Relaxed structures from a DFT study of C on Si's site near the interface of pseudomorphic Si0.75Ge0.25 on Si(001)

They can include metastable forms and reference structures, such as a clean host or a free molecule. Learned potentials proposed many of the starting structures, and made any amorphous part.

A periodic cell (CGe30Si209), relaxed in HSE06:
240
Lattice="12.174 0 0 0 12.174 0 0 0 32.9198" pbc="T T T"
Si 7.914 0.599 0.694
Si 11.562 1.854 0.699
Si 3.036 3.03 0.717
Si 6.679 4.288 0.695
Ge 10.342 5.474 0.724
Si 1.828 6.684 0.715
Si 5.468 7.927 0.712
Ge 9.12 9.136 0.721
Ge 0.628 10.307 0.698
Si 4.269 11.565 0.725
Ge 0.011 0.025 2.101
Si 3.656 1.215 2.093
Ge 7.31 2.444 2.094
Si 10.966 3.63 2.12
Si 2.403 4.849 2.07
Si 6.108 6.111 2.063
Si 9.754 7.312 2.134
Si 1.231 8.477 2.121
Si 4.859 9.738 2.101
Si 8.47 10.981 2.101
Ge 4.248 5.497 3.449
Si 1.861 0.613 3.488
Si 5.468 1.795 3.476
Si 9.162 3.025 3.499
Si 0.6 4.276 3.475
Si 7.913 6.71 3.451
Si 11.583 7.897 3.498
Si 3.04 9.137 3.481
Si 6.672 10.351 3.481
Ge 10.304 11.569 3.518
Si 7.303 8.513 4.813
Si 2.468 10.975 4.844
Si 6.088 0.003 4.859
Si 9.715 1.241 4.926
Ge 1.2 2.438 4.896
Ge 4.866 3.626 4.894
Ge 8.534 4.88 4.875
Si 0.004 6.077 4.878
Si 3.611 7.319 4.856
Si 10.977 9.713 4.857
Si 1.823 6.683 6.245
Ge 5.481 7.88 6.225
Ge 9.145 9.069 6.239
Si 4.261 11.618 6.223
Si 7.881 0.631 6.258
Si 11.522 1.835 6.311
Si 3.027 3.053 6.308
Si 6.706 4.25 6.284
Si 10.384 5.464 6.282
Ge 0.624 10.381 6.256
Si 3.655 1.229 7.644
Si 7.302 2.439 7.646
Si 1.208 8.498 7.605
Ge 4.883 9.784 7.62
Si 0.006 0.047 7.687
Si 10.943 3.66 7.69
Si 2.428 4.881 7.65
Si 6.078 6.047 7.651
Si 9.736 7.237 7.668
Ge 8.532 10.959 7.656
Si 1.844 0.663 9.041
Si 5.476 1.853 9.002
Si 0.616 4.272 9.037
Si 4.26 5.442 9.02
Si 7.9 6.639 9.008
Ge 3.003 9.149 9.019
Si 9.098 3.044 9.05
Ge 11.582 7.9 9.057
Si 6.7 10.324 9.052
Si 10.377 11.575 9.052
Ge 6.121 0.024 10.395
Si 9.737 1.217 10.393
Si 1.283 2.5 10.429
Si 4.87 3.64 10.411
Si 8.443 4.858 10.426
Ge 3.649 7.273 10.432
Ge 7.284 8.454 10.447
Si 10.945 9.757 10.437
Si 2.37 10.992 10.391
Si 0.065 6.057 10.459
Si 7.955 0.633 11.804
Ge 11.604 1.801 11.766
Si 6.621 4.289 11.847
Ge 10.317 5.509 11.758
Si 9.123 9.154 11.802
Si 0.602 10.337 11.784
Ge 4.218 11.581 11.771
Si 3.086 3.12 11.853
Si 1.871 6.638 11.888
Si 5.452 7.809 11.886
Si 7.345 2.469 13.136
Si 1.215 8.51 13.133
Si 3.625 1.245 13.156
Ge 11.027 3.683 13.192
Si 9.625 7.315 13.156
Ge 4.86 9.711 13.19
Si 8.52 10.974 13.166
Si 0.017 12.129 13.175
Si 2.716 4.954 13.368
Si 5.822 5.98 13.373
Si 1.852 0.532 14.521
Ge 5.462 1.934 14.525
Si 9.13 3.1 14.541
Si 0.755 4.272 14.539
C 4.264 5.477 14.535
Si 7.797 6.687 14.541
Ge 11.513 7.918 14.514
Si 3.031 8.998 14.548
Si 10.351 11.554 14.522
Si 6.706 10.392 14.555
Si 4.783 3.948 15.718
Si 3.743 7.027 15.703
Si 6.061 0.039 15.914
Ge 9.716 1.228 15.906
Ge 1.238 2.389 15.918
Si 8.506 4.907 15.908
Ge 0.019 6.053 15.933
Si 7.3 8.544 15.903
Si 10.941 9.763 15.92
Si 2.451 10.871 15.893
Si 3.105 3.118 17.215
Si 6.631 4.318 17.194
Si 1.927 6.659 17.225
Si 5.451 7.856 17.182
Si 7.868 0.607 17.291
Si 11.555 1.823 17.309
Si 10.32 5.465 17.293
Si 9.123 9.133 17.272
Si 0.612 10.344 17.262
Si 4.248 11.554 17.252
Si 3.676 1.251 18.576
Si 7.248 2.47 18.581
Si 2.439 4.862 18.641
Si 6.09 6.103 18.621
Si 9.741 7.309 18.633
Si 1.266 8.502 18.581
Si 4.848 9.698 18.574
Si 8.507 10.953 18.634
Si 0.002 12.164 18.637
Si 10.939 3.65 18.651
Si 1.841 0.639 19.957
Si 5.471 1.828 19.982
Si 9.087 3.05 19.969
Si 0.603 4.264 19.995
Si 4.267 5.482 19.989
Si 7.913 6.701 19.991
Si 11.598 7.902 19.957
Si 3.048 9.133 19.979
Si 6.673 10.315 19.962
Si 10.341 11.559 19.988
Si 9.716 1.22 21.333
Si 1.214 2.437 21.347
Si 8.512 4.87 21.35
Si 3.653 7.308 21.349
Si 10.97 9.728 21.331
Si 2.444 10.976 21.324
Si 6.077 12.158 21.325
Si 4.866 3.652 21.351
Si 0.002 6.091 21.351
Si 7.299 8.519 21.353
Si 7.902 0.594 22.698
Si 11.55 1.829 22.696
Si 3.038 3.048 22.711
Si 6.69 4.257 22.715
Si 10.344 5.478 22.706
Si 1.827 6.701 22.712
Si 5.476 7.912 22.715
Si 9.139 9.125 22.7
Si 0.615 10.359 22.692
Si 4.259 11.568 22.703
Si 12.166 0.004 24.061
Si 3.649 1.219 24.069
Si 7.299 2.423 24.066
Si 10.953 3.652 24.069
Si 2.431 4.873 24.075
Si 6.083 6.084 24.077
Si 9.736 7.302 24.071
Si 1.218 8.533 24.066
Si 4.867 9.742 24.07
Si 8.525 10.951 24.066
Si 1.819 0.612 25.428
Si 5.474 1.823 25.433
Si 9.126 3.037 25.43
Si 0.604 4.263 25.435
Si 4.257 5.477 25.438
Si 7.912 6.692 25.436
Si 11.564 7.917 25.43
Si 3.041 9.136 25.433
Si 6.696 10.345 25.431
Si 10.346 11.566 25.433
Si 9.738 1.217 26.8
Si 1.215 2.437 26.798
Si 4.867 3.649 26.797
Si 8.517 4.862 26.797
Si 12.17 6.09 26.797
Si 3.648 7.307 26.795
Si 7.304 8.52 26.797
Si 10.954 9.74 26.797
Si 2.43 10.962 26.795
Si 6.084 12.171 26.796
Si 7.908 0.608 28.161
Si 11.565 1.829 28.164
Si 3.043 3.044 28.162
Si 6.69 4.256 28.163
Si 10.343 5.474 28.159
Si 1.824 6.699 28.16
Si 5.476 7.91 28.156
Si 9.128 9.132 28.162
Si 0.608 10.349 28.159
Si 4.256 11.567 28.161
Si 0.004 0.001 29.524
Si 3.651 1.22 29.529
Si 7.297 2.431 29.529
Si 10.955 3.654 29.532
Si 2.435 4.873 29.523
Si 6.077 6.083 29.523
Si 9.731 7.3 29.519
Si 1.219 8.525 29.525
Si 4.87 9.736 29.517
Si 8.519 10.96 29.527
Si 1.827 0.608 30.893
Si 5.473 1.827 30.901
Si 9.123 3.04 30.891
Si 0.615 4.264 30.89
Si 4.254 5.48 30.897
Si 7.9 6.697 30.881
Si 11.561 7.907 30.875
Si 3.052 9.125 30.888
Si 6.688 10.35 30.887
Si 10.35 11.573 30.884
Si 8.494 4.867 32.24
Si 0.018 6.097 32.248
Si 7.273 8.516 32.244
Si 10.952 9.735 32.222
Si 2.474 10.959 32.244
Si 9.742 1.218 32.262
Si 1.219 2.437 32.257
Si 4.855 3.654 32.267
Si 3.648 7.304 32.27
Si 6.085 12.171 32.263

A periodic cell (CGe60Si419), relaxed in HSE06:
480
Lattice="12.174 12.174 0 -12.174 12.174 0 0 0 32.9198" pbc="T T T"
Si -0.611 1.854 0.695
Ge -1.831 5.472 0.718
Si 1.829 6.683 0.71
Si -6.705 7.927 0.709
Si 5.469 7.927 0.707
Ge -3.054 9.135 0.716
Ge 9.12 9.136 0.717
Ge 0.63 10.308 0.692
Si -7.903 11.565 0.719
Si 4.268 11.566 0.719
Si -4.26 12.773 0.688
Si 7.915 12.774 0.69
Si -0.611 14.029 0.694
Si -9.136 15.205 0.712
Si 3.037 15.205 0.714
Si -5.495 16.463 0.69
Si 6.68 16.462 0.692
Ge -1.83 17.651 0.718
Si 1.829 18.858 0.711
Ge 0.63 22.481 0.694
Ge 0.012 0.025 2.094
Si -1.206 3.63 2.113
Si 2.405 4.849 2.063
Si -6.066 6.111 2.058
Si 6.107 6.111 2.057
Si -2.421 7.309 2.125
Si 1.232 8.477 2.112
Si -7.315 9.738 2.095
Si 4.856 9.739 2.091
Si -3.704 10.98 2.093
Si 8.471 10.981 2.094
Ge 0.012 12.2 2.093
Si -8.515 13.389 2.084
Si 3.657 13.39 2.087
Ge -4.865 14.619 2.086
Ge 7.311 14.618 2.089
Si -1.206 15.807 2.11
Si 2.404 17.023 2.064
Si -2.421 19.487 2.128
Si 1.231 20.652 2.115
Ge 4.249 5.497 3.443
Si -4.261 6.71 3.444
Ge 4.248 17.671 3.442
Si -4.263 18.886 3.443
Si -3.01 3.025 3.492
Si 0.603 4.275 3.467
Si -0.591 7.893 3.483
Si -9.134 9.137 3.474
Si 3.04 9.136 3.472
Si -5.501 10.352 3.473
Si 6.669 10.353 3.468
Ge -1.87 11.569 3.506
Ge 10.305 11.569 3.509
Si -10.309 12.786 3.474
Si 1.861 12.787 3.48
Si -6.705 13.97 3.467
Si 5.469 13.969 3.469
Si -3.011 15.204 3.484
Si 0.6 16.451 3.468
Si -0.592 20.072 3.49
Si 3.611 7.32 4.848
Si -4.871 8.514 4.803
Si 7.295 8.517 4.798
Si -1.198 9.707 4.836
Si -9.706 10.977 4.833
Si 2.468 10.974 4.834
Si -6.087 12.178 4.849
Si 6.089 12.176 4.848
Si 3.611 19.493 4.848
Si -1.198 21.888 4.848
Ge 1.209 2.435 4.881
Ge -3.637 4.879 4.866
Si 0.007 6.077 4.866
Si -2.457 13.421 4.905
Si 9.718 13.414 4.916
Ge 1.201 14.613 4.886
Ge -7.306 15.799 4.886
Ge 4.868 15.8 4.885
Ge -3.643 17.054 4.863
Si 0.002 18.252 4.869
Si 1.824 6.682 6.236
Ge -6.692 7.882 6.214
Ge 5.48 7.882 6.216
Ge -3.026 9.071 6.223
Ge 0.62 10.368 6.234
Si -7.914 11.62 6.212
Si 4.263 11.617 6.211
Si -4.289 12.818 6.235
Si 7.883 12.803 6.246
Si 1.822 18.858 6.234
Ge -3.041 21.25 6.219
Ge 0.625 22.556 6.245
Si -0.638 1.828 6.29
Si 3.029 3.051 6.299
Si -1.784 5.463 6.268
Si -0.654 14.008 6.294
Si 3.028 15.226 6.297
Si -5.468 16.426 6.276
Si 6.708 16.425 6.274
Si -1.795 17.639 6.268
Si 2.432 4.88 7.639
Si 1.211 8.497 7.595
Ge -7.293 9.786 7.608
Ge 4.884 9.786 7.613
Ge -3.632 10.975 7.622
Ge 8.531 10.96 7.647
Si -8.519 13.402 7.636
Si 3.657 13.4 7.629
Si -4.874 14.615 7.636
Si 7.305 14.612 7.631
Si 2.425 17.054 7.636
Si -6.098 18.223 7.64
Si 6.083 18.223 7.638
Si -2.46 19.418 7.638
Si 1.207 20.674 7.592
Si 0.009 0.046 7.678
Si -1.208 3.653 7.66
Si -2.43 7.239 7.65
Si -0.003 12.205 7.653
Si -1.238 15.831 7.671
Si 0.623 4.27 9.026
Si 4.261 5.443 9.009
Si -4.264 6.645 8.987
Ge -0.588 7.899 9.048
Ge 3.006 9.145 9.011
Si 6.7 10.326 9.046
Si -5.462 10.354 9.01
Si -1.798 11.576 9.035
Si 10.377 11.576 9.043
Si -10.328 12.836 9.036
Si 1.833 12.808 8.997
Si -6.7 14.03 8.994
Si 5.479 14.027 8.99
Si -3.079 15.218 9.041
Si 9.128 15.204 9.008
Si 0.607 16.442 9.014
Si 4.261 17.617 9.002
Si -4.28 18.815 8.998
Ge -0.622 20.09 9.014
Ge 3.002 21.321 9.011
Si 1.284 2.499 10.422
Si -3.679 4.842 10.366
Si 0.077 6.057 10.449
Ge 3.656 7.272 10.423
Ge -4.859 8.501 10.386
Ge 7.285 8.456 10.44
Si -1.219 9.763 10.424
Si -9.804 10.989 10.386
Si 2.376 10.991 10.38
Ge -6.058 12.199 10.385
Ge 6.123 12.201 10.39
Si -2.445 13.386 10.38
Si 9.74 13.391 10.381
Si 1.254 14.629 10.367
Si -7.308 15.816 10.402
Si 4.871 15.817 10.393
Si -3.741 17.032 10.416
Si 0.015 18.249 10.397
Ge 3.653 19.443 10.42
Si -1.23 21.931 10.426
Ge -1.843 5.512 11.748
Ge -1.869 17.68 11.748
Ge -0.571 1.804 11.759
Si 3.084 3.124 11.847
Si -6.678 7.874 11.805
Si -3.038 9.164 11.789
Si 9.125 9.152 11.795
Si 0.611 10.34 11.776
Ge -7.958 11.581 11.769
Ge 4.223 11.579 11.767
Si -4.226 12.805 11.796
Si 7.961 12.806 11.799
Ge -0.581 13.967 11.755
Si 3.047 15.227 11.768
Si 6.695 16.433 11.762
Si -5.561 16.46 11.84
Si 1.799 18.843 11.804
Si 0.599 22.513 11.78
Si 1.882 6.641 11.881
Si 5.456 7.807 11.88
Si -2.474 7.343 13.148
Si 1.249 8.522 13.126
Si -4.861 14.631 13.129
Si 7.356 14.641 13.134
Si 1.206 20.687 13.134
Ge -1.142 3.687 13.187
Ge -7.309 9.714 13.191
Ge 4.875 9.71 13.185
Si -3.651 10.976 13.16
Si 8.527 10.97 13.162
Si 0.017 12.127 13.169
Si -8.561 13.422 13.151
Si 3.623 13.413 13.155
Ge -1.222 15.829 13.184
Si 2.447 17.035 13.156
Si 6.096 18.238 13.165
Si -2.552 19.486 13.151
Si 0.012 24.308 13.171
Si 2.718 4.957 13.365
Si 5.823 5.978 13.369
Si -3.034 3.098 14.541
Si 0.752 4.293 14.537
C 4.267 5.477 14.534
Si -4.273 6.722 14.532
Ge -0.611 7.944 14.514
Si 3.053 9.002 14.548
Si -1.821 11.555 14.521
Si 10.353 11.555 14.522
Si 1.851 12.699 14.521
Si -10.345 12.753 14.522
Ge 5.498 14.009 14.528
Ge -6.732 14.104 14.526
Si -3.092 15.251 14.542
Si 0.653 16.41 14.528
Si 4.263 17.651 14.53
Si -4.372 18.843 14.539
Ge -0.669 20.095 14.514
Si -5.464 10.401 14.553
Si 6.73 10.35 14.555
Si 2.997 21.274 14.556
Si 3.748 7.027 15.703
Si -7.392 16.122 15.719
Ge 1.228 2.422 15.924
Si -3.66 4.902 15.907
Ge 0.022 6.068 15.936
Si 7.312 8.515 15.908
Si -4.871 8.553 15.901
Si -1.227 9.77 15.923
Si -9.747 10.945 15.9
Si 2.456 10.868 15.896
Si 6.087 12.148 15.922
Si -6.114 12.218 15.917
Ge -2.46 13.397 15.908
Ge 9.72 13.401 15.91
Ge 1.241 14.557 15.916
Si 4.875 15.855 15.922
Si -3.669 17.068 15.911
Ge 0.017 18.232 15.929
Si 3.654 19.468 15.907
Si -1.234 21.94 15.925
Si 3.104 3.127 17.22
Si 1.932 6.662 17.229
Si 5.455 7.847 17.187
Si -5.544 16.49 17.2
Si -0.619 1.831 17.316
Si -1.85 5.469 17.296
Si -6.694 7.928 17.261
Si -3.048 9.138 17.274
Si 9.127 9.127 17.278
Si 0.616 10.346 17.268
Si 4.253 11.539 17.262
Si -7.926 11.57 17.262
Si -4.305 12.78 17.297
Si 7.879 12.77 17.301
Si -0.616 13.995 17.311
Si 3.08 15.218 17.297
Si 6.7 16.452 17.275
Si -1.852 17.637 17.294
Si 1.862 18.872 17.306
Si 0.604 22.531 17.273
Si -0.001 0 18.647
Si 2.442 4.869 18.648
Si -6.086 6.103 18.634
Si 6.09 6.099 18.628
Si -2.434 7.311 18.636
Si 1.267 8.502 18.586
Si -7.308 9.748 18.63
Si 4.851 9.686 18.582
Si 8.514 10.945 18.645
Si -3.665 10.956 18.643
Si 0.004 12.163 18.645
Si -8.496 13.438 18.585
Si 3.662 13.373 18.635
Si -4.923 14.645 18.587
Si 7.295 14.616 18.639
Si -2.432 19.479 18.641
Si 1.223 20.706 18.638
Si -1.231 3.655 18.66
Si -1.23 15.824 18.653
Si 2.444 17.037 18.655
Si 0.608 4.267 20.001
Si 4.269 5.483 19.998
Si -4.26 6.703 20
Si -0.576 7.902 19.961
Si -9.128 9.142 19.998
Si 3.048 9.127 19.988
Si -5.485 10.345 20.002
Si 6.675 10.313 19.97
Si -1.831 11.56 19.995
Si 10.343 11.56 20.003
Si -10.33 12.816 19.965
Si 1.829 12.783 19.998
Si -6.699 14.009 19.991
Si 5.477 13.993 20.002
Si -3.082 15.225 19.973
Si 9.118 15.213 20.01
Si 0.605 16.437 20.004
Si 4.269 17.657 20.005
Si -4.262 18.874 19.997
Si -0.604 20.088 19.997
Si -1.203 9.726 21.337
Si -9.729 10.983 21.34
Si 6.082 12.152 21.341
Si -2.454 13.396 21.339
Si 1.218 2.439 21.355
Si -3.658 4.872 21.361
Si 0.003 6.092 21.356
Si 3.653 7.305 21.358
Si -4.872 8.523 21.364
Si 7.3 8.518 21.36
Si 2.439 10.954 21.352
Si -6.088 12.18 21.352
Si 9.733 13.385 21.363
Si 1.215 14.609 21.358
Si -7.305 15.83 21.359
Si 4.869 15.824 21.362
Si -3.659 17.045 21.355
Si 0.002 18.264 21.362
Si 3.653 19.486 21.36
Si -1.217 21.912 21.361
Si -0.609 1.826 22.716
Si 3.042 3.049 22.719
Si -1.826 5.481 22.716
Si 1.827 6.699 22.72
Si -6.696 7.914 22.724
Si 5.476 7.912 22.723
Si -3.032 9.126 22.709
Si 9.129 9.13 22.72
Si 0.609 10.347 22.711
Si -7.911 11.574 22.716
Si 4.26 11.563 22.716
Si -4.263 12.781 22.716
Si 7.905 12.766 22.713
Si -0.623 14.004 22.706
Si 3.04 15.221 22.72
Si -5.479 16.434 22.722
Si 6.694 16.432 22.724
Si -1.829 17.652 22.715
Si 1.828 18.875 22.721
Si 0.616 22.536 22.707
Si 0 0.003 24.08
Si -1.218 3.653 24.077
Si 2.433 4.873 24.081
Si 6.085 6.086 24.083
Si -2.434 7.303 24.079
Si 1.216 8.525 24.079
Si -7.304 9.745 24.078
Si 4.869 9.74 24.081
Si -3.646 10.953 24.073
Si 8.521 10.953 24.084
Si -0.007 12.176 24.069
Si -8.523 13.397 24.079
Si 3.65 13.392 24.077
Si -4.869 14.606 24.08
Si 7.301 14.599 24.075
Si -1.22 15.827 24.078
Si 2.433 17.047 24.081
Si 6.085 18.26 24.083
Si -2.437 19.476 24.079
Si 1.22 20.707 24.074
Si 0.607 4.263 25.442
Si 4.259 5.478 25.442
Si -4.26 6.693 25.441
Si -0.61 7.914 25.442
Si -9.13 9.136 25.439
Si 3.042 9.134 25.441
Si -5.475 10.347 25.437
Si 6.694 10.346 25.444
Si -1.826 11.567 25.44
Si 10.348 11.567 25.443
Si -10.349 12.787 25.441
Si 1.82 12.786 25.434
Si -6.696 14 25.441
Si 5.475 13.998 25.44
Si -3.044 15.216 25.441
Si 9.129 15.212 25.437
Si 0.606 16.438 25.44
Si 4.259 17.652 25.443
Si -4.261 18.868 25.443
Si -0.609 20.092 25.437
Si 1.217 2.439 26.805
Si -3.656 4.863 26.801
Si -0.003 6.088 26.805
Si 3.65 7.306 26.8
Si -4.868 8.521 26.8
Si 7.305 8.52 26.804
Si -1.218 9.741 26.803
Si -9.739 10.961 26.802
Si 2.432 10.962 26.799
Si -6.087 12.173 26.8
Si 6.083 12.173 26.803
Si -2.434 13.392 26.806
Si 9.739 13.392 26.807
Si 1.216 14.612 26.801
Si -7.305 15.825 26.802
Si 4.868 15.824 26.801
Si -3.655 17.04 26.804
Si -0.002 18.265 26.801
Si 3.65 19.481 26.799
Si -1.218 21.914 26.804
Si -0.607 1.83 28.169
Si 3.045 3.045 28.165
Si -1.831 5.473 28.163
Si 1.826 6.699 28.164
Si -6.696 7.91 28.158
Si 5.477 7.91 28.16
Si -3.045 9.133 28.165
Si 9.13 9.133 28.166
Si 0.61 10.35 28.162
Si -7.914 11.567 28.165
Si 4.256 11.568 28.165
Si -4.264 12.783 28.164
Si 7.909 12.783 28.165
Si -0.607 14.004 28.167
Si 3.044 15.219 28.164
Si -5.482 16.432 28.166
Si 6.692 16.431 28.165
Si -1.829 17.65 28.163
Si 1.826 18.874 28.162
Si 0.611 22.524 28.163
Si -1.219 3.653 29.535
Si 2.436 4.873 29.524
Si 6.078 6.084 29.524
Si -2.442 7.3 29.52
Si 1.22 8.525 29.525
Si -7.302 9.735 29.518
Si 4.871 9.736 29.518
Si -3.654 10.96 29.528
Si 8.52 10.96 29.529
Si -12.169 12.176 29.525
Si 0.005 12.176 29.524
Si -8.521 13.395 29.529
Si 3.651 13.396 29.53
Si -4.875 14.605 29.53
Si 7.298 14.605 29.53
Si -1.217 15.828 29.533
Si 2.436 17.048 29.523
Si 6.078 18.258 29.523
Si -2.441 19.475 29.522
Si 1.221 20.699 29.525
Si 0.616 4.264 30.89
Si 4.255 5.48 30.896
Si -4.273 6.696 30.881
Si -0.612 7.907 30.875
Si -9.12 9.125 30.887
Si 3.053 9.126 30.887
Si -5.484 10.35 30.886
Si 6.689 10.351 30.886
Si -1.823 11.574 30.883
Si 10.351 11.574 30.884
Si -10.345 12.783 30.892
Si 1.828 12.784 30.892
Si -6.7 14.001 30.9
Si 5.473 14.002 30.901
Si -3.049 15.214 30.89
Si 9.124 15.213 30.891
Si 0.616 16.439 30.889
Si 4.255 17.654 30.897
Si -4.272 18.871 30.881
Si -0.611 20.082 30.875
Si -3.68 4.866 32.237
Si 0.019 6.097 32.245
Si -4.9 8.515 32.241
Si 7.274 8.516 32.241
Si -1.222 9.735 32.218
Si -9.698 10.96 32.241
Si 2.475 10.961 32.239
Si -3.679 17.042 32.237
Si 0.02 18.272 32.245
Si -1.221 21.909 32.219
Si 1.22 2.437 32.254
Si 3.649 7.304 32.266
Si -6.088 12.171 32.258
Si 6.085 12.172 32.26
Si -2.431 13.393 32.258
Si 9.742 13.392 32.259
Si 1.22 14.612 32.254
Si -7.318 15.828 32.263
Si 4.856 15.828 32.265
Si 3.649 19.478 32.267
